According to HSE06, W at the Hf position next to Y at the Hf position in monoclinic hafnium dioxide (ground-state structure at each charge state q) (remark: the supercell may bias an open shell's anisotropy; not checked against measurements) has a slope of the formation energy with tensile biaxial strain in the (001) plane (charge -1, Fermi level at the valence band top) of -110 meV/% and a slope of the formation energy with tensile strain under uniaxial stress along [100] (charge -1, Fermi level at the valence band top) of -70 meV/%.